scission of SiH3N(CH3)2* into N(CH3)2* and SiH3* on Si-terminated TiSi2 (111) in the C54 structure, precovered with 8.8 silicon atoms per nm², surface cell area 1.36 nm² / rev-vdW-DF2 / transition-state N–Si bond length for the bond being broken 2.05 Å / ν_imag of the transition state (magnitude, slab frozen) 166 cm-1 / net Bader charge of the adsorbate at the transition state -0.33 e / zero-point energy contribution to the forward activation barrier -0.02 eV